Computed values

At the DFT-r2SCAN level, CsSbP2O8 (P-3) (+0.8% [0001] uniaxial strain) (remark: doubtful) shows a hole mass (harmonic mean over directions) of 2.471 m_e. At the PET-OMAD-S (machine-learned potential) level, Ge7Sn (P3m1) (+2% biaxial strain in the (0001) plane) shows a volume of 25.0 Å³/atom. At the DFT-r2SCAN level, an atomically thin sheet of MgCl2 (anhydrous magnesium chloride) shows an ionization energy of 8.67 eV. At the PBE0@PBE level, sinoite (disilicon dinitride oxide) (under biaxial strain of +2.4% in the (010) plane) shows a calculated band gap of 6.81 eV. At the PBE+D3(BJ) level, Hf2ZrTiS8 (P2/m) (-1% biaxial strain in the (001) plane) (remark: doubtful) shows a mean electron effective mass of 0.55 m_e. According to DFT-r2SCAN, Sn2CSi (P-4m2) (remark: without LO-TO splitting) has a highest zone-center phonon frequency of 495 cm-1. At the r2SCAN+rVV10 level, GeSiCSn (R3m) (remark: doubtful: it includes the strain energy of another functional's geometry) shows a formation energy of 0.25 eV/atom. At the DFT (LDA) level, Ti2CO2 (I-4m2) (at p = 4 GPa) shows a volume of 11.3 Å³/atom.